Calculated properties

Within hybrid DFT (HSE06), the (11-20) surface of Co3Al4 in R3m (5.4 Å film) is found to have a net spin moment of 0.74 μB per atom.
The (10-10) facet of GdCuCd in P-62m (6.4 Å thin film) was studied in DFT (r2SCAN), where its net spin moment equals 2.72 μB per atom.
The (10-10) facet of U2Co3Si in P63/mmc (4.4 Å thin film) was studied in rVV10, where its net spin moment equals 0.55 μB per atom.
The (010) surface of NiWO4 in P21/c (4.7 Å film) was studied in DFT (r2SCAN), where its net spin moment equals 0.33 μB per atom.
NiGeO3 in R-3 was studied in DFT (r2SCAN), where its net spin moment equals 0.40 μB per atom.
The (11-20) facet of MoRhCo2 in P3m1 (4.0 Å thin film) was studied in r²SCAN+rVV10, where its net spin moment equals 1.14 μB per atom.
A thin (110)-oriented layer of Zr2TaFe (thickness: approx. 9 Å) was studied in DFT-PBEsol (remark: doubtful), where its net spin moment equals 0.00 μB per atom.
Fe8Co in I4/mmm was studied in DFT (r2SCAN), where its net spin moment equals 2.48 μB per atom.